Computed values

crystal	system	theory	remark	result
a-InGaZnO (In:Ga:Zn = 3:2:1)	In atom (bonded to 5 O at 2.07 to 2.24 Å), undefected host, quenched structure no. 7	LAK on r2SCAN geometries	such values missed their lab check, which had only other elements; a learned potential made the glass	indium-115 quadrupolar coupling C_Q 345 MHz
amorphous In-Ga-O with In:Ga = 1:1	In atom (neighbours O at 2.03, 2.08, 2.22 and 2.22 Å; H at 1.82 Å; nearest metal Ga at 2.92 Å; 1.82 Å from the defect) at an O vacancy holding one H (charge +1; as H on metal; the missing O was bonded to 3 In and 1 Ga; nearest metals In at 2.0 Å, In at 2.1 Å, Ga at 2.4 Å, In at 2.6 Å and In at 3.8 Å)	r2SCAN meta-GGA	such values missed their lab check, which had only other elements; a learned potential made the glass	indium-115 quadrupolar coupling C_Q 205 MHz; η_Q 0.56
non-crystalline In2O3	In atom (bonded to 6 O at 2.06 to 2.33 Å), undefected host, quenched structure no. 5	r2SCAN with semicore states	such values missed their lab check, which had only other elements; a learned potential made the glass	indium-115 quadrupolar coupling C_Q -187 MHz
amorphous In-Ga-O with In:Ga = 2:1	In atom (bonded to 6 O; 3.71 Å from the defect) at interstitial H (charge -1; as H on metal; nearest metals In at 1.9 Å, In at 1.9 Å, Ga at 2.3 Å, In at 3.2 Å and Ga at 3.3 Å)	r2SCAN meta-GGA	such values missed their lab check, which had only other elements; a learned potential made the glass; usually not the lowest form at this charge	indium-115 quadrupolar coupling C_Q -74 MHz; η_Q 0.33
amorphous InGaZnO4 (cooled at 3 K/ps)	In atom (bonded to 6 O; 3.87 Å from the defect) at an O vacancy with one H 2.3 Å away (charge -1; as H on metal; the missing O was bonded to 2 In and 1 Ga; the metals nearest to the vacant site are Ga at 1.4 Å, In at 1.8 Å, In at 2.2 Å, Ga at 3.3 Å and Zn at 3.5 Å)	HSE06 on r2SCAN geometries	such values missed their lab check, which had only other elements; a learned potential made the glass; metals trap two of the electrons, and in HSE06 such forms are almost never as stable as charge +1	indium-115 quadrupolar coupling C_Q 129 MHz
amorphous In-Zn oxide (In:Zn = 1:2)	In atom (bonded to 5 O at 2.09 to 2.13 Å), defect-free, quenched sample 3	r2SCAN with semicore states	such values missed their lab check, which had only other elements; a learned potential made the glass	indium-115 quadrupolar coupling C_Q 291 MHz
a-InGaZnO (In:Ga:Zn = 1:2:1)	In atom (bonded to 6 O; 2.21 Å from the defect) at an O vacancy (charge +2; the missing O was bonded to 1 In, 2 Ga and 1 Zn; nearest metals In at 2.2 Å, Ga at 2.3 Å, Ga at 2.3 Å, Zn at 2.4 Å and Ga at 3.2 Å)	HSE06 on r2SCAN geometries	such values missed their lab check, which had only other elements; a learned potential made the glass; includes a lasting rearrangement of the glass	indium-115 quadrupolar coupling C_Q 172 MHz
amorphous In-Zn-O with In:Zn = 1:3	In atom (bonded to 5 O; to 6 O without the defect; 2.57 Å from the defect) at an O vacancy (charge 0; the missing O was bonded to 1 In and 3 Zn; nearest metals Zn at 1.6 Å, Zn at 1.8 Å, Zn at 1.8 Å, In at 2.6 Å and Zn at 3.1 Å)	r2SCAN meta-GGA	such values missed their lab check, which had only other elements; a learned potential made the glass	indium-115 quadrupolar coupling C_Q 147 MHz; η_Q 0.12
a-InGaZnO (In:Ga:Zn = 2:3:1)	In atom (bonded to 5 O at 2.06 to 2.32 Å), undefected host, quenched structure no. 8	r2SCAN with semicore states	such values missed their lab check, which had only other elements; a learned potential made the glass; the sign means little, as η is near 1	indium-115 quadrupolar coupling C_Q -191 MHz
amorphous In-Zn-O with In:Zn = 5:1	In atom (bonded to 6 O; to 5 O without the defect; 3.61 Å from the defect) at an O vacancy (charge +2; the missing O was bonded to 3 In and 1 Zn; nearest metals Zn at 1.3 Å, In at 2.3 Å, In at 2.4 Å, In at 2.9 Å and Zn at 3.2 Å)	LAK on r2SCAN geometries	such values missed their lab check, which had only other elements; a learned potential made the glass; includes a lasting rearrangement of the glass	indium-115 quadrupolar coupling C_Q -203 MHz
amorphous In-Zn-O with In:Zn = 2:1	In atom (bonded to 6 O; 2.82 Å from the defect) at interstitial H (charge -1; as a hydroxyl; nearest metals Zn at 2.1 Å, Zn at 2.4 Å, In at 2.7 Å, In at 2.8 Å and In at 2.9 Å)	r2SCAN meta-GGA	such values missed their lab check, which had only other elements; a learned potential made the glass; it may ionize in a larger cell; metals trap two of the electrons, and in HSE06 such forms are almost never as stable as charge +1; the sign means little, as η is near 1	indium-115 quadrupolar coupling C_Q -188 MHz; η_Q 0.90
amorphous In-Ga oxide (In:Ga = 3:1)	In atom (bonded to 5 O; to 6 O without the defect; 2.24 Å from the defect) at an O vacancy holding one H (charge -1; as H on metal; the missing O was bonded to 4 In; nearest metals In at 1.7 Å, In at 2.3 Å, In at 2.4 Å, In at 2.7 Å and In at 3.2 Å)	r2SCAN meta-GGA	such values missed their lab check, which had only other elements; a learned potential made the glass; it may ionize in a larger cell; metals trap two of the electrons, and in HSE06 such forms are almost never as stable as charge +1	indium-115 quadrupolar coupling C_Q 162 MHz; η_Q 0.75
amorphous In-Ga-Zn oxide (In:Ga:Zn = 2:1:3)	In atom (bonded to 5 O; 3.37 Å from the defect) at interstitial H (charge -1; as a hydroxyl; nearest metals Zn at 2.5 Å, Zn at 2.5 Å, In at 2.7 Å, Ga at 2.7 Å and Zn at 3.2 Å)	r2SCAN meta-GGA	such values missed their lab check, which had only other elements; a learned potential made the glass; it may ionize in a larger cell; metals trap two of the electrons, and in HSE06 such forms are almost never as stable as charge +1	indium-115 quadrupolar coupling C_Q 211 MHz; η_Q 0.46
a-InGaZnO (In:Ga:Zn = 3:1:2)	In atom (bonded to 5 O; to 6 O without the defect; 2.26 Å from the defect) at an O vacancy (charge 0; the missing O was bonded to 3 In and 1 Ga; nearest metals In at 1.9 Å, In at 2.1 Å, In at 2.3 Å, Ga at 2.9 Å and Zn at 3.3 Å)	r2SCAN meta-GGA	such values missed their lab check, which had only other elements; a learned potential made the glass	indium-115 quadrupolar coupling C_Q -171 MHz; η_Q 0.64
a-InGaZnO (In:Ga:Zn = 4:1:1)	In atom (bonded to 6 O; 3.08 Å from the defect) at an O vacancy (charge +2; the missing O was bonded to 2 In and 1 Zn; nearest metals Zn at 1.9 Å, In at 1.9 Å, In at 2.3 Å, In at 3.1 Å and In at 3.2 Å)	LAK on r2SCAN geometries	such values missed their lab check, which had only other elements; a learned potential made the glass	indium-115 quadrupolar coupling C_Q 245 MHz
amorphous In-Ga-Zn oxide (In:Ga:Zn = 3:1:1)	In atom (bonded to 5 O; to 6 O without the defect; 2.43 Å from the defect) at an O vacancy (charge 0; the missing O was bonded to 3 In and 1 Zn; nearest metals In at 1.8 Å, In at 2.1 Å, Zn at 2.4 Å, In at 2.4 Å and Ga at 2.9 Å)	HSE06 on r2SCAN geometries	such values missed their lab check, which had only other elements; a learned potential made the glass	indium-115 quadrupolar coupling C_Q -254 MHz